Calculated properties

Within CCSD(T)//ωB97X-D3(BJ), the gas-phase dissociative ionization e⁻ + MgCl(OSiMe3) → Mg(OSiMe3)⁺ (rearranged) + Cl + 2 e⁻ (remark: not checked against measurements) is found to have a thermochemical threshold E_th(0 K) of 11.83 eV.

the gas-phase dissociative electron attachment e⁻ + Y(OH)(OEt)2 → Y(OEt)2 + OH⁻ was studied in r²SCAN-D4//ωB97X-D3(BJ) (remark: not checked against measurements), where its thermochemical threshold E_th(0 K) equals 3.47 eV.

Within ωB97M-V//ωB97X-D3(BJ), the gas-phase ion-pair formation e⁻ + WHEt5 → WEt5⁺ + H⁻ + e⁻ (remark: not checked against measurements) is found to have a thermochemical threshold E_th(0 K) of 7.46 eV.

Within PBE0-D3(BJ)//ωB97X-D3(BJ), the gas-phase dissociative electron attachment e⁻ + Pd(OH)(dmap) → Pd(OH) + dmap⁻ (dmap: 1-dimethylamino-2-propoxo) (remark: not checked against measurements) is found to have a thermochemical threshold E_th(0 K) of 1.31 eV.